Calculated properties

[RPBE] an O vacancy near the interface of SiO2 on Si(001), 0.0 Å into the Si from interface 1, total charge 0, reaction: Si-Si + H2 → Si-H + H-Si (remark: one path at one site in one model; the products have a lower arrangement; not checked against measurements): energy of the final state relative to the neutral site alone and H2 in the gas = 1.01 eV
[DFT (r2SCAN)] oxygen vacancy close to the interface between amorphous Al2O3 and (-201) β-Ga2O3, 1.4 Å into the amorphous Al2O3 from interface 1, total charge 0, reaction: the O vacancy + H2 → 2 H on its cations (remark: one path at one site in one model; not checked against measurements): energy of the final state relative to the neutral site alone and H2 in the gas = -0.65 eV
[hybrid DFT (HSE06)] near-interfacial V_O in an amorphous HfO2/InGa3Zn2O8 bilayer, both layers amorphous, 5.5 Å into the amorphous HfO2 from interface 2, total charge 0, reaction: the O vacancy + H2 → 2 H on its cations (remark: one path at one site in one model; the H2 is bound to the site; may include a change elsewhere in the stack; not checked against measurements): energy of the final state relative to the neutral site alone and H2 in the gas = -1.37 eV
[hybrid DFT (HSE06)] near-interfacial V_O in an amorphous Al2O3/InGaZn4O7 bilayer, both layers amorphous, 2.2 Å into the amorphous InGaZn4O7 from interface 1, total charge 0, reaction: the O vacancy + H2 → 2 H on its cations (remark: one path at one site in one model; not checked against measurements): energy of the final state relative to the neutral site alone and H2 in the gas = -0.36 eV
[r²SCAN+rVV10] an O vacancy near the interface of amorphous HfO2 on amorphous Al2O3, 0.9 Å into the amorphous Al2O3 from interface 1, total charge 0, reaction: the O vacancy + H2 → 2 H on its cations (remark: one path at one site in one model; the products have a lower arrangement; not checked against measurements): energy of the final state relative to the neutral site alone and H2 in the gas = -0.48 eV
[DFT (r2SCAN)] near-interfacial V_O in an amorphous Al2O3/InGa3Zn2O8 bilayer, both layers amorphous, 1.2 Å into the amorphous Al2O3 from interface 1, total charge 0, reaction: the O vacancy + H2 → 2 H on its cations (remark: one path at one site in one model; the products have a lower arrangement; not checked against measurements): energy of the final state relative to the neutral site alone and H2 in the gas = 0.38 eV
[DFT (r2SCAN)] O vacancy near the interface of amorphous Al2O3 on bixbyite In2O3(001), 1.9 Å into the amorphous Al2O3 from interface 2, total charge 0, reaction: the O vacancy + H2 → 2 H on its cations (remark: one path at one site in one model; may include a change elsewhere in the stack; not checked against measurements): energy of the final state relative to the neutral site alone and H2 in the gas = -0.70 eV
[DFT (r2SCAN)] an O vacancy near the interface of monoclinic HfO2(001) on amorphous SiO2, 2.5 Å into the monoclinic HfO2 from interface 1, total charge 0, reaction: among the atoms of the O vacancy + H2, a step that breaks Hf-H and forms Hf-H and Hf-H (remark: one path at one site in one model; the path dips below its end; the products have a lower arrangement; not checked against measurements): energy of the final state relative to the neutral site alone and H2 in the gas = -0.77 eV
[RPBE] near-interfacial V_O in an amorphous Al2O3/In3GaZn2O8 bilayer, both layers amorphous, 5.2 Å into the amorphous Al2O3 from interface 1, total charge 0, reaction: the O vacancy + H2 → 2 H on its cations (remark: one path at one site in one model; may include a change elsewhere in the stack; not checked against measurements): energy of the final state relative to the neutral site alone and H2 in the gas = -0.23 eV
[DFT (r2SCAN)] oxygen vacancy near the interface of a HfO2/SiO2 bilayer on (001)-oriented Si0.75Ge0.25 strained to the lattice parameter of Si, 2.6 Å into the amorphous SiO2 from interface 1, the upper (001) face of Si0.75Ge0.25 against SiO2, total charge 0, reaction: among the atoms of Si-Si + H2, a step that breaks H-H and forms Hf-O, Si-H and Si-H (remark: one path at one site in one model; not checked against measurements): energy of the final state relative to the neutral site alone and H2 in the gas = -2.14 eV
[HISS] near-interfacial V_O in an amorphous HfO2/InGaZnO4 bilayer, both layers amorphous, 6.7 Å into the amorphous InGaZnO4 from interface 2, total charge 0, reaction: the O vacancy + H2 → 2 H on its cations (remark: one path at one site in one model; may include a change elsewhere in the stack; the products have a lower arrangement; not checked against measurements): energy of the final state relative to the neutral site alone and H2 in the gas = 0.29 eV
[hybrid DFT (HSE06)] regular aluminum-oxygen bond near the interface of amorphous Al2O3 on amorphous InGaZnO4, 0.8 Å into the amorphous Al2O3 from interface 2, total charge 0, reaction: Al-O + H2 → Al-H + H-O (remark: one path at one site in one model; the end is hardly a minimum; not checked against measurements): energy of the final state relative to the neutral site alone and H2 in the gas = 1.31 eV
[r²SCAN+rVV10] near-interfacial V_O in an amorphous HfO2/In2O3 bilayer, both layers amorphous, 5.4 Å into the amorphous HfO2 from interface 1, total charge 0, reaction: the O vacancy + H2 → 2 H on its cations (remark: one path at one site in one model; may include a change elsewhere in the stack; not checked against measurements): energy of the final state relative to the neutral site alone and H2 in the gas = -1.34 eV
[HISS] an O vacancy near the interface of amorphous ZrO2 on amorphous Al2O3, 0.1 Å into the amorphous Al2O3 from interface 1, total charge 0, reaction: the O vacancy + H2 → 2 H on its cations (remark: one path at one site in one model; not checked against measurements): energy of the final state relative to the neutral site alone and H2 in the gas = -1.88 eV
[HISS] V_O near the orthorhombic Hf0.5Zr0.5O2(100)/amorphous Al2O3 interface, 0.0 Å into the amorphous Al2O3 from interface 1, total charge 0, reaction: among the atoms of the O vacancy + H2, a step that breaks Al-H and Al-H and forms Zr-H and Hf-H (remark: one path at one site in one model; the products have a lower arrangement; not checked against measurements): energy of the final state relative to the neutral site alone and H2 in the gas = -1.28 eV